Calculated properties

| Formula | System | Functional | Remark | d(Al–O) between the attacked and leaving atoms [angstrom] | r(Al_attacked–Cl_molecule) [angstrom] | Distance between the Cl of the molecule and the transferred H [angstrom] | Distance of the transferred hydrogen atom from the leaving oxygen atom [angstrom] |
|---|---|---|---|---|---|---|---|
| HfAl2O5 glass | reaction Al-O + HCl → Al-Cl + H-O of one molecule with one Al-O bond, a single Al–O bond of 1.99 Å picked for a low-lying TS, where the attacked Al has 5 O neighbours and the leaving O has 2 Al and 1 Hf, inclined at 86° and 130° to the bond, in the reacted structure | r2SCAN+rVV10 | a learned potential made the glass; other bonds change too; the molecule falls apart with no barrier | 3.33 | 2.75 | 3.72 | 1.01 |
| Al2SiO5 glass | reaction Al-O + HCl → Al-Cl + H-O of one molecule with one Al-O bond, d(Al–O) = 1.81 Å, chosen as typical, attacked AlO_4 site, leaving O coordinated by 1 Si and 2 Al (112°, 122° to the bond), molecule beside the bond, unreacted | r2SCAN+rVV10 | a learned potential made the glass; other bonds change too | 1.81 | 4.59 | 1.33 | 5.40 |